First-principles data

According to B2GP-PLYP-D3(BJ)//ωB97X-D3(BJ), the reaction BiOF(g) + e⁻ → BiF⁺(g) + O(g) + 2e⁻ (remark: not checked against measurements) has a thermodynamic energy threshold E_thr at 0 K of 12.06 eV.